Relaxed structures from a DFT study of As on Si's site next to Zr on Si's site in SiO2 (P3221)

They can include metastable forms and reference structures, such as a clean host or a free molecule. Learned potentials proposed many of the starting structures, and made any amorphous part.

A periodic cell (AsO96Si46Zr, charge -1), relaxed in HSE06:
144
Lattice="-12.2981 4.2602 0 -2.4596 -12.7805 0 7.3788 4.2602 10.8321" pbc="T T T"
Si -6.069 -10.555 0.02
Si -8.494 -6.318 0.027
Si -11.016 -1.937 0.01
As -13.468 -5.446 0.087
Si -8.56 2.057 0.152
O -11.729 -6.811 0.278
O -2.235 -5.992 0.489
O -4.626 -10.307 0.646
O -7.016 -6.015 0.59
O -4.629 -1.766 0.628
O -11.942 2.471 0.636
O -9.59 -1.694 0.713
O -7.065 2.294 0.703
O -4.612 -6.782 1.087
O -7.116 -2.472 1.142
O -2.14 -2.467 1.144
O -12.098 -2.389 1.121
O -4.577 1.686 1.188
O -2.072 -10.769 1.258
O -9.32 -6.888 1.283
O -9.528 1.44 1.3
Si -10.902 -6.777 1.636
Si -1.288 -6.445 1.717
Si -3.575 -10.675 1.808
Si -6.043 -6.518 1.777
Si -8.562 -2.251 1.82
Si -3.596 -2.219 1.782
Si -10.971 1.933 1.825
Si -6.021 1.902 1.85
O -1.8 -7.794 2.435
O -9.095 -3.649 2.401
O -1.577 0.692 2.447
O -6.56 -7.882 2.462
O -4.127 -3.568 2.469
O 0.668 -3.634 2.476
O -6.515 0.535 2.534
O -11.306 -7.998 2.608
O -11.034 -5.416 2.558
O -5.953 -5.379 2.918
O -1.271 -5.314 2.869
O 1.45 -1.158 2.93
O -3.48 -1.073 2.907
O -3.667 -9.56 2.985
O -8.448 -1.177 3.015
O -5.929 3.062 2.962
Si -10.127 -4.382 3.406
Si -7.472 -8.566 3.607
Si -2.679 -8.462 3.618
Si -0.262 -4.297 3.598
Si -5.063 -4.224 3.601
Si -2.519 0.034 3.571
Si -9.934 4.225 3.638
Si -7.521 -0.03 3.654
O -11.077 -3.285 4.124
O 1.418 1.132 4.224
O -8.438 -7.487 4.286
O -1.128 -3.168 4.337
O -6.033 -3.119 4.266
O -8.458 1.133 4.257
O -3.48 1.108 4.282
O -3.59 -7.365 4.364
O -9.245 -5.058 4.576
O -1.689 -9.15 4.699
O 0.683 -5.043 4.667
O -4.113 -4.829 4.748
O -1.552 -0.61 4.688
O -6.612 -0.617 4.842
O -4.081 3.591 4.767
O -9.113 3.597 4.876
Si 1.225 -6.425 5.289
Si -8.591 -6.302 5.356
Si -6.081 -2.009 5.443
Si -1.093 -1.968 5.408
Si -3.61 2.213 5.446
Si 1.299 2.263 5.365
Si -3.664 -6.193 5.472
Si -8.539 2.217 5.45
O -9.589 -1.954 5.877
O -7.173 -5.919 6.012
O -4.604 -1.778 6.031
O 0.381 -1.782 6.019
O -2.193 -5.986 6.094
O -7.085 2.458 6.084
O 2.732 2.531 6.054
O -2.187 2.451 6.152
O 0.25 -6.858 6.502
O 0.292 1.755 6.521
O -7.118 5.997 6.539
O -4.711 -6.563 6.628
O 2.773 -2.572 6.606
O -7.111 -2.455 6.597
O -2.088 -2.319 6.609
O -4.652 1.698 6.568
Si -8.605 -2.19 7.142
Si -1.164 -6.535 7.203
Si -3.568 -2.164 7.209
Si 1.331 -2.248 7.241
Si 3.749 2.029 7.204
Si -6.19 -6.328 7.252
Si -6.083 1.981 7.255
Si -1.12 1.972 7.256
O -4.181 5.001 7.823
O -1.709 -7.894 7.865
O 3.252 -7.79 7.912
O 0.79 -3.607 7.904
O -3.972 -3.526 7.92
O 3.22 0.676 7.892
O -1.567 0.602 7.966
O -6.643 0.664 7.997
O 3.576 -5.156 8.099
O 1.354 -1.071 8.345
O -3.578 -0.987 8.317
O -5.961 3.156 8.347
O 3.887 3.157 8.346
O -1.015 -5.43 8.361
O -6.225 -5.225 8.4
O -1.034 3.087 8.409
Si 4.394 -4.041 8.932
Si 2.346 -8.495 9.031
Si -0.129 -4.279 9.04
Si 2.244 0.083 9.029
Si -5.048 4.314 8.984
Si -0.147 4.261 9.046
Si -2.585 0.014 9.074
O 3.529 -2.706 9.307
Zr -5.181 -3.834 9.414
O -6.346 -2.248 9.538
O 1.283 1.237 9.611
O 1.362 -7.41 9.691
O -1.083 -3.157 9.679
O -3.495 1.17 9.726
O -1.131 5.334 9.705
O -6.012 5.398 9.682
O -4.087 3.687 10.122
O 0.776 -4.914 10.215
O -1.744 -0.705 10.248
O 0.81 3.703 10.22
O 5.757 3.651 10.173
O 3.097 -0.439 10.299
O 4.757 -4.475 10.422
O -4.261 -5.086 10.582
Si 3.654 -1.9 10.717
Si 1.282 2.295 10.831
Si 6.265 2.267 10.825

A periodic cell (AsO96Si46Zr, charge +1), relaxed in HSE06:
144
Lattice="-12.2981 4.2602 0 -2.4596 -12.7805 0 7.3788 4.2602 10.8321" pbc="T T T"
Si -11 -1.989 0.013
Si -6.107 -1.951 0.004
Si -1.19 -2.04 0.015
Si -8.531 2.247 0.023
As -13.406 -6.359 0.086
Si -3.708 -6.006 0.12
O -4.531 -10.378 0.578
O -11.842 -6.145 0.601
O -2.169 -5.963 0.599
O -7.032 -5.944 0.649
O -12.027 2.474 0.646
O -9.567 -1.728 0.688
O -4.658 -1.733 0.672
O -7.068 2.463 0.653
O -9.432 -6.856 1.146
O -12.039 -2.487 1.143
O -7.109 -2.499 1.144
O -4.577 1.741 1.13
O -2.205 -2.508 1.178
O -9.551 1.761 1.169
O -2.093 -11.199 1.308
O -4.579 -6.488 1.381
Si -3.635 -10.831 1.838
Si -10.854 -6.654 1.837
Si -1.191 -6.482 1.782
Si -3.661 -2.26 1.825
Si -8.542 -2.235 1.825
Si -11.014 1.983 1.802
Si -6.029 1.991 1.799
Si -6.102 -6.4 1.885
O -11.485 -7.991 2.437
O -1.718 -7.873 2.408
O -6.583 -7.833 2.424
O 0.773 -3.654 2.447
O -9.069 -3.614 2.471
O -4.207 -3.627 2.477
O -6.546 0.639 2.501
O -1.681 0.58 2.468
O -3.534 -9.658 2.919
O -10.856 -5.493 2.926
O -5.937 3.139 2.925
O -1.129 -5.378 2.954
O -3.553 -1.159 3.005
O -8.434 -1.111 2.975
O 1.342 -1.146 2.953
O -6.154 -5.319 3.075
Si -7.484 -8.495 3.584
Si -2.614 -8.506 3.591
Si -10.002 -4.296 3.59
Si -0.151 -4.279 3.611
Si -7.508 0.022 3.642
Si -2.604 -0.036 3.648
Si -10.014 4.238 3.605
Si -5.122 -4.229 3.665
O -11.076 -3.244 4.166
O 1.375 1.164 4.196
O -8.445 -7.391 4.258
O -3.551 -7.387 4.255
O -6.019 -3.079 4.33
O -1.037 -3.139 4.315
O -3.501 1.143 4.268
O -8.451 1.162 4.288
O -1.674 -9.145 4.733
O 0.799 -4.96 4.719
O -4.03 3.68 4.698
O -9.084 -4.896 4.771
O -4.16 -4.888 4.781
O -6.607 -0.595 4.828
O -1.641 -0.64 4.789
O -9.117 3.647 4.795
Si 1.249 -6.379 5.32
Si -8.546 -6.271 5.418
Si -3.628 -6.268 5.414
Si -8.502 2.306 5.424
Si -3.529 2.313 5.378
Si 1.312 2.261 5.386
Si -6.09 -1.967 5.484
Si -1.107 -2.005 5.457
O -9.531 -2.026 5.846
O -2.077 2.524 6.029
O 2.774 2.488 6.018
O -7.021 2.647 5.959
O -7.099 -6.007 6.073
O -2.179 -6.02 6.071
O 0.351 -1.756 6.103
O -4.628 -1.743 6.12
O 0.286 -6.801 6.537
O -4.637 -6.783 6.563
O -2.135 -2.476 6.61
O 0.334 1.753 6.564
O -4.541 1.893 6.551
O -7.091 5.992 6.57
O -7.089 -2.474 6.658
O 2.859 -2.443 6.662
Si -8.64 -2.469 7.107
Si -6.025 2.1 7.106
Si -6.087 -6.536 7.207
Si -1.148 -6.513 7.21
Si -3.59 -2.233 7.246
Si -1.114 2.013 7.221
Si 3.744 1.962 7.196
Si 1.369 -2.217 7.271
O -6.582 0.68 7.611
O -9.075 -3.878 7.752
O 3.208 0.584 7.828
O -1.666 -7.872 7.892
O -4.103 -3.616 7.909
O 0.9 -3.633 7.877
O -1.661 0.644 7.875
O -4.167 4.884 7.863
O 3.445 -5.639 8.276
O -1.015 -5.372 8.344
O -5.97 -5.419 8.374
O -3.535 -1.122 8.411
O 3.775 3.032 8.406
O -6.017 3.11 8.366
O -1.053 3.131 8.381
O 1.385 -1.119 8.456
Si 2.295 -8.62 8.991
Si -5.017 -4.316 9.015
Si -0.053 -4.271 9.01
Zr 4.505 -4.205 8.951
Si -2.58 0.014 9.041
Si 2.275 0.09 9.05
Si -5.087 4.249 9.026
Si -0.153 4.291 9.039
O 1.406 -7.434 9.62
O -6.066 -3.183 9.643
O 1.322 1.263 9.604
O -0.97 -3.122 9.665
O -3.521 1.133 9.706
O -6.038 5.359 9.693
O -1.112 5.437 9.651
O 3.476 -2.838 9.785
O -4.136 -4.865 10.237
O 0.873 -4.927 10.158
O -1.667 -0.647 10.196
O -4.135 3.636 10.17
O 5.696 3.598 10.174
O 0.748 3.714 10.246
O 3.193 -0.349 10.315
O -6.58 -0.641 10.396
Si 1.35 -6.327 10.786
Si -1.079 -2.007 10.816

A periodic cell (AsO96Si46Zr, charge +1), relaxed in HSE06:
144
Lattice="-12.2981 4.2602 0 -2.4596 -12.7805 0 7.3788 4.2602 10.8321" pbc="T T T"
Si -3.669 -6.184 0.007
Si -11.034 -2.032 0.009
As -13.564 -6 0.125
Si -8.486 2.168 0.088
O -4.551 -10.217 0.599
O -11.969 -5.882 0.6
O -9.581 -1.786 0.647
O -4.619 -1.798 0.629
O -6.995 2.348 0.642
O -11.946 2.438 0.588
O -7.125 -5.984 0.696
O -2.21 -5.992 0.659
O -9.594 -6.756 1.119
O -4.662 -6.735 1.148
O -7.096 -2.493 1.141
O -2.143 -2.526 1.126
O -12.059 -2.515 1.162
O -9.496 1.656 1.238
O -4.511 1.727 1.155
O -2.128 -10.776 1.457
Si -10.997 -6.489 1.827
Si -6.099 -6.487 1.834
Si -1.208 -6.507 1.816
Si -8.547 -2.254 1.791
Si -3.595 -2.268 1.785
Si -10.979 1.948 1.798
Si -5.978 1.9 1.801
Si -3.723 -10.647 1.902
O -1.754 -7.899 2.439
O -11.632 -7.836 2.396
O 0.759 -3.672 2.437
O -9.052 -3.634 2.448
O -1.704 0.703 2.434
O -6.606 -7.874 2.474
O -4.114 -3.617 2.494
O -6.492 0.531 2.468
O -8.473 -1.125 2.94
O -3.506 -1.119 2.916
O 1.353 -1.148 2.92
O -5.952 3.042 2.928
O -3.726 -9.538 3.05
O -10.943 -5.363 2.961
O -5.999 -5.365 2.983
O -1.1 -5.421 3.001
Si -7.557 -8.553 3.585
Si -2.669 -8.466 3.649
Si -0.147 -4.279 3.623
Si -9.968 -4.248 3.617
Si -5.073 -4.225 3.642
Si -7.527 0 3.59
Si -2.605 0.02 3.595
Si -10.039 4.262 3.589
O -8.617 -7.475 4.149
O -8.449 1.182 4.178
O -3.546 -7.298 4.295
O -10.875 -3.12 4.305
O -6.016 -3.083 4.283
O -1.058 -3.119 4.261
O -3.545 1.133 4.274
O 1.326 1.123 4.261
O -1.72 -9.153 4.749
O -9.031 -4.935 4.729
O -1.592 -0.583 4.687
O -9.061 3.653 4.714
O 0.812 -4.884 4.771
O -4.174 -4.839 4.833
O -6.674 -0.6 4.816
O -4.182 3.636 4.776
Si -8.591 -6.364 5.318
Si 1.33 -6.248 5.449
Si -6.061 -1.947 5.426
Si -1.08 -1.947 5.366
Si -8.531 2.275 5.361
Si -3.643 2.263 5.426
Si 1.265 2.254 5.412
Si -3.638 -6.21 5.475
O -7.08 -6.277 5.856
O 0.375 -1.724 6.009
O -4.578 -1.626 5.972
O -7.078 2.516 6.015
O 2.724 2.503 6.046
O -2.185 -5.975 6.117
O -9.516 -1.743 6.117
O -2.196 2.529 6.075
O 2.79 -2.497 6.542
O -2.085 -2.355 6.55
O -7.11 5.99 6.522
O -4.637 -6.766 6.624
O 0.296 -6.737 6.585
O -4.648 1.744 6.58
O 0.261 1.765 6.571
O -7.004 -2.438 6.66
Si -6.18 -6.752 7.098
Si -3.57 -2.169 7.11
Si -1.154 -6.497 7.242
Si 1.338 -2.24 7.196
Si -6.112 1.992 7.191
Si -1.185 2.02 7.226
Si 3.751 2.013 7.191
Si -8.492 -2.231 7.261
O -4.105 -3.593 7.623
O -4.185 4.625 7.732
O 0.795 -3.612 7.845
O -6.66 0.604 7.821
O -1.678 -7.879 7.879
O -8.957 -3.637 7.882
O -1.724 0.643 7.861
O 3.237 0.65 7.868
O -6.353 -5.673 8.282
O 3.878 3.15 8.327
O -1.066 -5.382 8.401
O -3.57 -1.151 8.371
O 1.402 -1.132 8.367
O -6.092 3.038 8.417
O -1.084 3.129 8.389
O 3.84 -5.398 8.47
Si 2.374 -8.535 9.007
Zr -5.239 -4.302 8.987
Si -0.118 -4.242 9.019
Si -2.635 -0.003 9.018
Si 2.29 0.04 9.018
Si -7.63 0.124 8.998
Si -5.1 4.169 8.99
Si -0.149 4.267 9.033
O 3.742 -2.991 9.611
O 1.33 1.174 9.633
O -5.983 5.36 9.617
O 1.462 -7.377 9.654
O -1.051 -3.115 9.686
O -3.598 1.092 9.697
O -1.107 5.394 9.68
O -6.383 -2.858 9.76
O 0.823 -4.88 10.166
O -1.69 -0.624 10.166
O 3.201 -0.531 10.226
O -4.162 3.597 10.168
O 5.755 3.597 10.162
O 0.79 3.662 10.198
O -6.678 -0.278 10.325
O -4.093 -4.928 10.389
Si 1.358 -6.255 10.799
Si -1.163 -1.988 10.827
Si 6.253 2.201 10.794
Si 1.295 2.265 10.822

A periodic cell (AsO96Si46Zr, net moment 1 μB), relaxed in HSE06:
144
Lattice="-12.2981 4.2602 0 -2.4596 -12.7805 0 7.3788 4.2602 10.8321" pbc="T T T"
Si -8.499 -6.291 0.022
As -13.46 -5.731 0.116
Si -8.501 2.15 0.096
O -11.822 -6.563 0.421
O -2.225 -5.976 0.548
O -4.578 -10.272 0.615
O -7.037 -6 0.62
O -4.624 -1.775 0.624
O -11.932 2.492 0.604
O -9.584 -1.742 0.665
O -7.01 2.346 0.658
O -4.617 -6.763 1.114
O -12.084 -2.461 1.107
O -7.105 -2.473 1.141
O -2.134 -2.471 1.125
O -9.392 -6.839 1.25
O -9.499 1.587 1.238
O -4.535 1.69 1.17
O -2.076 -10.824 1.345
Si -1.249 -6.466 1.737
Si -3.62 -10.67 1.841
Si -10.907 -6.673 1.764
Si -6.052 -6.5 1.798
Si -8.556 -2.246 1.799
Si -3.59 -2.227 1.778
Si -5.992 1.904 1.816
Si -10.961 1.966 1.799
O -1.758 -7.836 2.423
O -9.073 -3.634 2.423
O 0.731 -3.638 2.428
O -1.628 0.7 2.448
O -6.574 -7.867 2.47
O -4.106 -3.578 2.481
O -6.524 0.543 2.484
O -11.36 -7.964 2.596
O -11.015 -5.368 2.72
O -5.961 -5.361 2.937
O -1.176 -5.349 2.898
O -3.489 -1.082 2.908
O 1.421 -1.14 2.925
O -5.921 3.048 2.941
O -3.668 -9.547 2.994
O -8.475 -1.14 2.967
Si -10.07 -4.306 3.495
Si -7.506 -8.557 3.593
Si -2.657 -8.457 3.616
Si -0.195 -4.272 3.58
Si -5.059 -4.214 3.615
Si -7.536 -0.005 3.611
Si -2.557 0.037 3.587
Si -9.966 4.234 3.65
O -8.537 -7.49 4.21
O -11.005 -3.195 4.191
O 1.388 1.139 4.235
O -8.466 1.163 4.217
O -3.555 -7.324 4.308
O -6.021 -3.095 4.27
O -1.081 -3.122 4.264
O -3.509 1.132 4.28
O -9.176 -5.002 4.64
O -1.692 -9.14 4.714
O 0.748 -4.95 4.697
O -1.576 -0.589 4.701
O -4.138 -4.826 4.787
O -6.646 -0.599 4.811
O -4.125 3.625 4.777
O -9.127 3.606 4.871
Si -8.604 -6.336 5.326
Si 1.272 -6.326 5.345
Si -6.072 -1.964 5.424
Si -1.085 -1.96 5.379
Si -8.547 2.221 5.433
Si -3.623 2.247 5.44
Si 1.291 2.271 5.382
Si -3.645 -6.2 5.459
O -7.128 -6.085 5.914
O -9.546 -1.852 5.949
O 0.377 -1.766 6.019
O -4.59 -1.681 5.987
O 2.737 2.527 6.045
O -2.187 -5.979 6.103
O -7.088 2.458 6.062
O -2.187 2.491 6.12
O 0.28 -6.777 6.535
O 0.286 1.774 6.54
O -7.111 5.988 6.531
O -4.675 -6.679 6.602
O 2.777 -2.58 6.599
O -7.057 -2.425 6.623
O -2.094 -2.368 6.557
O -4.644 1.731 6.582
Si -6.188 -6.546 7.147
Si -3.572 -2.173 7.141
Si -1.155 -6.514 7.218
Si 1.33 -2.254 7.23
Si -8.557 -2.191 7.181
Si -6.094 1.977 7.235
Si -1.142 2.002 7.244
Si 3.753 2.025 7.196
O -4.075 -3.565 7.745
O -4.193 4.811 7.75
O -1.679 -7.893 7.858
O -9.003 -3.569 7.877
O 0.779 -3.613 7.889
O -6.629 0.623 7.934
O -1.619 0.623 7.924
O 3.224 0.672 7.882
O 3.656 -5.239 8.249
O -6.294 -5.456 8.321
O -3.55 -1.085 8.336
O 3.892 3.158 8.333
O -1.046 -5.416 8.389
O 1.377 -1.096 8.353
O -6.038 3.103 8.386
O -1.054 3.117 8.401
Si 2.367 -8.502 9.005
Si -0.131 -4.27 9.042
Si 4.499 -4.07 8.964
Si -2.592 -0.006 9.044
Si 2.255 0.075 9.023
Si -5.074 4.245 8.976
Si -0.14 4.277 9.032
Zr -5.26 -4.067 9.178
O 3.599 -2.8 9.412
O -6.382 -2.493 9.606
O 1.293 1.225 9.611
O -5.977 5.394 9.649
O 1.413 -7.389 9.663
O -1.078 -3.146 9.693
O -3.543 1.116 9.699
O -1.1 5.398 9.67
O -4.109 3.64 10.119
O 5.774 3.642 10.148
O 0.794 -4.901 10.205
O -1.721 -0.677 10.224
O 0.797 3.7 10.213
O 3.126 -0.456 10.276
O 5.053 -4.479 10.433
O -4.137 -4.954 10.466
Si 1.342 -6.281 10.827
Si 3.675 -1.893 10.761
Si -3.641 2.272 10.819
Si 1.286 2.293 10.824
Si 6.27 2.256 10.802
